Compound, System, Functional, Bader charge on the Cs atom [e], Minimum Cs–S distance [Å], Minimum Cs–Zr distance [Å]
"isolated Cs atom on defective free-standing ML 1T-ZrS2 (one V_S, upper S sublayer)", where it lands from above, r²SCAN+rVV10, 0.88, 3.90, 4.31